Calculations on F₆MnNaNi in P1 with r2SCAN+U yield a magnetization M of 0.00 Bohr magnetons per atom.
With DFT (PBE), we obtain for YCo2Ge2 in I4/mmm a density ρ of 7.37 g/cm³, a decomposition energy (negative if stable) of -87 meV atom⁻¹, an E_coh of 4.95 eV per atom and a DOS(E_F) of 0.62 per eV per atom.
Calculations on AsBa₂Cl in R-3m with DFT (r2SCAN) yield a mean atomic volume of 36.8 Å^3/atom.
Calculations on Br₆K₂Sb in P2₁/c with r2SCAN+rVV10 yield a density ρ of 3.88 g/cm³, a decomposition energy (negative if stable) of -8 meV atom⁻¹, an E_coh of 2.72 eV per atom and a DOS(E_F) of 0.53 per eV per atom.
With DFT (r2SCAN), we obtain for C₂RuU₂ in I4/mmm a mean atomic volume of 14.9 Å^3/atom.
Calculations on Dy4MgBi5 in R-3m with DFT (r2SCAN) yield a density ρ of 9.18 g/cm³ and a DOS(E_F) of 0.261 per eV per atom.
With hybrid DFT (HSE06), we obtain for Ac2BiO3Br3 in C2/m a calculated smallest direct gap of 5.16 eV.
Calculations on FeH₈Mg₂Ra in P-3m1 with DFT (r2SCAN) yield a density ρ of 4.38 g/cm³, a decomposition energy (negative if stable) of -25 meV atom⁻¹ and an E_coh of 2.76 eV per atom.
With DFT (PBE), we obtain for B₅Co₂Ta₃ in C2/m a mean atomic volume of 10.0 Å^3/atom.
With DFT (PBE), we obtain for Al₂K₂O₇Sb₂ in P-3m1 a magnetization M of 0.00 Bohr magnetons per atom.
With r2SCAN+rVV10, we obtain for F₁₁PPb₃ in C2/m a magnetization M of 0.00 Bohr magnetons per atom.
With HSE06+D3, we obtain for B3SeS4 in P1 a calculated energy gap of 2.13 eV.
Calculations on Cs₂Pb₃S₄ in R3 with hybrid DFT (HSE06) yield a calculated smallest direct gap of 2.84 eV.
With DFT (r2SCAN), we obtain for Mo₃Rb₂Te₆W₃ in P-6 a magnetization M of 0.00 Bohr magnetons per atom.
Calculations on O₄PtRh₂ in P2/m with DFT (r2SCAN) yield a formation energy of -0.68 eV per atom.
With evGW0, we obtain for rhombohedral Cl₃CsGe in R3m a calculated energy gap of 3.55 eV.
With r2SCAN+U, we obtain for Co₅F₁₄ in P-1 a largest atom-resolved magnetic moment of 3.10 Bohr magnetons, a spontaneous magnetization of 0.15 T and an energy of the lowest non-ferromagnetic order relative to the ferromagnetic state of -75.8 meV per magnetic atom.
With DFT (PBE), we obtain for LiNiSi₂ in Fm-3m a density ρ of 4.13 g/cm³, a decomposition energy (negative if stable) of 194 meV atom⁻¹, an E_coh of 4.03 eV per atom and a DOS(E_F) of 0.40 per eV per atom.
Calculations on Pd₃Sb₄U₃ in I-43d with DFT (PBE) yield a largest atom-resolved magnetic moment of 1.99 Bohr magnetons, a spontaneous magnetization of 0.30 T, an unsigned degree of spin polarisation at E_F of 99 % and an energy of the lowest non-ferromagnetic order relative to the ferromagnetic state of 6 meV per magnetic atom.
Calculations on elpasolite Br₆Cs₂LaNa in Fm-3m with r2SCAN+rVV10 yield a formation energy of -2.11 eV per atom.
With DFT (PBE), we obtain for WMo2Rh6Zn in P21/m a density ρ of 12.17 g/cm³, a decomposition energy (negative if stable) of 46 meV atom⁻¹, an E_coh of 5.87 eV per atom and a DOS(E_F) of 0.60 per eV per atom.
Calculations on Zr5Pt3Ga in P63/mcm with DFT (r2SCAN) yield a density ρ of 10.63 g/cm³, a decomposition energy (negative if stable) of 118 meV atom⁻¹, an E_coh of 6.23 eV per atom and a DOS(E_F) of 0.69 per eV per atom.
Calculations on BaFeO₆RaW in Cccm with r2SCAN+U yield a magnetization M of 0.00 Bohr magnetons per atom.
With DFT (r2SCAN), we obtain for KO₈S₂Y in C2 a density ρ of 3.13 g/cm³ and an E_coh of 5.03 eV per atom.
Calculations on Li₄Pd₄Sc₅ in I4/mmm with DFT (PBE) yield a density ρ of 4.50 g/cm³, a decomposition energy (negative if stable) of 43 meV atom⁻¹, an E_coh of 3.74 eV per atom and a DOS(E_F) of 0.74 per eV per atom.
Calculations on IrNiScSi₃ in I4/mmm with DFT (r2SCAN) yield a magnetization M of 0.00 Bohr magnetons per atom.
Experimentally, FeSe2 (phase not stated) has a formation enthalpy of -108.7 kJ/mol (298.15 K, derived from measured decomposition enthalpy at 857 K, decomposition calorimetry). Calculations on FeSe2 in Cmce with DFT (r2SCAN) yield a formation energy of -0.23 eV per atom.
Calculations on KNaSc₂Te₄ in R-3m with r2SCAN+rVV10 yield a formation energy of -1.45 eV per atom.
Calculations on BaCO₃ in P4₁2₁2 with G0W0 with the Bethe-Salpeter equation (from r2SCAN) yield a calculated optical energy gap from BSE on top of G0W0 of 5.84 eV, a lowest G₀W₀-BSE excitation energy at Q = 0 of 5.86 eV and a calculated electron–hole binding energy counted in the optical gap E_opt of 2.19 eV.
Calculations on F₈PbRb₂Th in Pm with DFT (r2SCAN) yield a mean atomic volume of 17.3 Å^3/atom.
Measurements on Fe2O3 (trigonal, R-3c) find a formation enthalpy of -822.2 kJ/mol, or -1.704 eV/atom (293 K). Calculations on Fe₂O₃ in P-3m1 with r2SCAN+U yield a formation energy of -1.65 eV per atom.
With DFT (r2SCAN), we obtain for CrF₆W in C2/m a magnetization μ_0M (r2SCAN) of 0.00 T.